First-principles data

We ran B3LYP-D4/C-PCM on Si nitride Si-N bond cleavage by OH⁻ (Si(NH2)3-NH2 cluster, aqueous phase) (no explicit water beyond the model, etchant concentration 1 mol·L⁻¹, associative mechanism) (remark: this method missed its lab check; with so few waters the barrier may be far off; ωB97M-V's Si-N barriers are far below those from measured etch rates) and found that its Gibbs energy rise at 25 °C (between the two points that set ωB97M-V's barrier) is 94.6 kJ/mol. When the aqueous oxidation of the Si-Ge bond of SiH(OH)2-GeH3 (a cluster model of SiGe) by H2O2 with HF (3 further explicit waters, etchant at 1 mol/L, its parts already together, multistep oxidation) is calculated with B3LYP-D4/C-PCM (remark: this method missed its lab check; ωB97M-V's barriers for Ge and SiGe are far above those from measured etch rates), the Gibbs energy rise at 25 °C (between the two points that set ωB97M-V's barrier) is 68.6 kJ/mol. We ran B3LYP-D4/C-PCM on the aqueous cleavage of the Si-O bond of Si(CH3)2-O in the ring Si(CH3)2O(SiH2O) (a cluster model of a low-k organosilicate) by H3PO4 (with 3 extra explicit water molecules and 1 M etchant, via an associative route) (remark: this method missed its lab check) and found that its Gibbs energy rise at 25 °C (between the two points that set ωB97M-V's barrier) is 43.5 kJ/mol. When the aqueous oxidation of the Si-Si bond of SiH-Si under the dimer of a nine-atom cage cut from Si(100) and capped with H (a cluster model of silicon) by peracetic acid (3 further explicit waters, etchant at 1 mol/L, multistep oxidation) is calculated with B3LYP-D4/C-PCM (remark: this method missed its lab check), the Gibbs energy rise at 25 °C (between the two points that set ωB97M-V's barrier) is 103.0 kJ/mol. We ran B3LYP-D4/C-PCM on the aqueous cleavage of the In-O bond of InF2(H2O)-OIn(OH)2(H2O) (a cluster model of In2O3) by HF with H3O⁺ (3 further explicit waters, etchant at 1 mol/L, its parts already together, a path on which the metal first binds the new group) (remark: this method missed its lab check; the metal has fewer neighbors than in many solids, so may react far more easily than its film; the metal may hold too few waters; ωB97M-V's barriers on metals are below measured ones; forms with a further bridge, which can be much lower, were left out) and found that its Gibbs energy rise at 25 °C (between the two points that set ωB97M-V's barrier) is 56.5 kJ/mol. We ran B3LYP-D4/C-PCM on acid hydrolysis of the Ti–O bond in the TiO2 cluster model Ti(OH)3-OTi(OH)3 by aqueous H3O⁺ (hydrolysis in 1 M etchant with 4 extra explicit solvent waters) (remark: this method missed its lab check; the metal has fewer neighbors than in many solids, so may react far more easily than its film; the metal may hold too few waters; ωB97M-V's barriers on metals are below measured ones; forms with a further bridge, which can be much lower, were left out) and found that its Gibbs energy rise at 25 °C (between the two points that set ωB97M-V's barrier) is 49.9 kJ/mol. When the aqueous cleavage of the Si-O bond of Si(OH)2-O in the ring Si(OH)2O(SiH2O)2 (a cluster model of strained SiO2) by two HF (3 further explicit waters, etchant at 1 mol/L, its parts already together, associative path) is calculated with B3LYP-D4/C-PCM (remark: this method missed its lab check), the Gibbs energy rise at 25 °C (between the two points that set ωB97M-V's barrier) is 50.4 kJ/mol. When NH3-assisted hydrolysis of the B-O bond in BF2-OSi(OH)3 (a borosilicate glass cluster model) in aqueous solution (with 3 extra explicit water molecules and 1 M etchant, via an associative route) is calculated with B3LYP-D4/C-PCM (remark: this method missed its lab check; rough, as its top isn't a saddle), the Gibbs energy rise at 25 °C (between the two points that set ωB97M-V's barrier) is 81.6 kJ/mol. We ran B3LYP-D4/C-PCM on the Si-O bond hydrolysis of Si(OH)3-OH with HF assistance in aqueous medium (with 3 extra explicit water molecules and 1 M etchant, via an associative route) (remark: this method missed its lab check) and found that its Gibbs energy rise at 25 °C (between the two points that set ωB97M-V's barrier) is 82.0 kJ/mol. When the aqueous cleavage of the Ga-N bond of Ga(OH)2(H2O)-NH2 (a cluster model of GaN) by acid hydrolysis with H3O⁺ (3 further explicit waters, etchant at 1 mol/L, hydrolysis) is calculated with B3LYP-D4/C-PCM (remark: this method missed its lab check; the metal has fewer neighbors than in many solids, so may react far more easily than its film; the metal may hold too few waters; ωB97M-V's barriers on metals are below measured ones), the Gibbs energy rise at 25 °C (between the two points that set ωB97M-V's barrier) is 60.5 kJ/mol. We ran B3LYP-D4/C-PCM on the scission by aqueous OH⁻ of the Zr–N bond in a Zr(OH)3-NHZr(OH)3 cluster modeling the oxidized surface of zirconium nitride (hydrolysis in 1 M etchant with 3 extra explicit solvent waters) (remark: this method missed its lab check; the metal has fewer neighbors than in many solids, so may react far more easily than its film; the metal may hold too few waters; ωB97M-V's barriers on metals are below measured ones; forms with a further bridge, which can be much lower, were left out) and found that its Gibbs energy rise at 25 °C (between the two points that set ωB97M-V's barrier) is 55.9 kJ/mol. We ran B3LYP-D4/C-PCM on the aqueous oxidation of the Si-Si bond of SiF-Si at a corner of a ten-atom cage cut from silicon and capped with H, as on a (111) face (a cluster model of silicon) by H2O2 with F⁻ (3 further explicit waters, etchant at 1 mol/L, its parts already together, multistep oxidation) (remark: this method missed its lab check) and found that its Gibbs energy rise at 25 °C (between the two points that set ωB97M-V's barrier) is 78.1 kJ/mol. When the breaking of the In-N bond in a cluster model of InN, In(OH)F(H2O)-NHIn(OH)2(H2O), by HF with H3O⁺ participation in the aqueous phase (pathway with the new ligand coordinating to the metal first, 3 additional explicit waters, preformed etchant complex at 1 mol/L) is calculated with B3LYP-D4/C-PCM (remark: this method missed its lab check; the metal has fewer neighbors than in many solids, so may react far more easily than its film; the metal may hold too few waters; ωB97M-V's barriers on metals are below measured ones; forms with a further bridge, which can be much lower, were left out), the Gibbs energy rise at 25 °C (between the two points that set ωB97M-V's barrier) is 95.3 kJ/mol. We ran B3LYP-D4/C-PCM on the aqueous cleavage of the Si-H bond of Si-H on the dimer of a nine-atom cage cut from Si(100) and capped with H (a cluster model of silicon) by F⁻ (with 3 extra explicit water molecules and 1 M etchant, via an associative route) (remark: this method missed its lab check) and found that its Gibbs energy rise at 25 °C (between the two points that set ωB97M-V's barrier) is 150.2 kJ/mol. We ran B3LYP-D4/C-PCM on the aqueous cleavage of the Si-H bond of SiH2(SiH3)-H (a cluster model of silicon) by water (helped by NH3) (3 further explicit waters, etchant at 1 mol/L, associative path) (remark: this method missed its lab check) and found that its Gibbs energy rise at 25 °C (between the two points that set ωB97M-V's barrier) is 98.4 kJ/mol. When the breaking of the Si-O bond in a cluster model of SiO2, SiF3-OSi(OH)3, by H3PO4 with H3O⁺ participation in the aqueous phase (3 additional explicit water molecules, 1 M preassociated etchant, associative pathway) is calculated with B3LYP-D4/C-PCM (remark: this method missed its lab check), the Gibbs energy rise at 25 °C (between the two points that set ωB97M-V's barrier) is 48.0 kJ/mol.